Computed values

Q: What does TM give for P substituting for Te in LaBiTe (space group P4/nmm) (1 in 8) (remark: doubtful: it includes the strain energy of another functional's geometry)?
A: The substitution energy is 1.72 eV.

Q: What does DFT (r2SCAN) give for an Au-on-Mo substitution (site 2 of 2) in MoN (space group No. 194) (site fraction 1/16)?
A: The substitution energy is 5.59 eV.